DFT results

According to r2SCAN on HSE06 geometries, Sn on Ga's site next to a vacancy of Ga in β-Ga2O3 (space group C2/m) (charge 0, spin 1, on the Ga site with 4 O at a mean 1.84 Å and the Ga site with 4 O at a mean 1.84 Å, about C2h symmetry, nucleus: Ga with 4 O at 1.82 to 1.86 Å, 4.28 Å from the atom with the most spin, mean of 2 alike) (remark: the isotropic part lacks core polarization; in a test radical the isotropic part was over 25% off the all-electron value) has an A_iso(⁶⁹Ga) of -2.91 MHz and a dipolar hyperfine coupling T(⁶⁹Ga) (A∥ = A_iso + 2T) of 0.15 MHz. According to DD-PBE0 on HSE06 geometries, Fe on Ga's site next to Li on Ga's site in wurtzite GaN (space group P63mc) (charge -1, spin 3, about Cs symmetry, nucleus: Ga with 4 N at 1.90 to 1.98 Å, 3.15 Å from the atom with the most spin, mean of 2 alike) (remark: a state with opposed spins is lower; not HSE06's ground state; the isotropic part lacks core polarization) has an A_iso(⁶⁹Ga) of 12.7 MHz and a dipolar hyperfine coupling T(⁶⁹Ga) (A∥ = A_iso + 2T) of 1.31 MHz.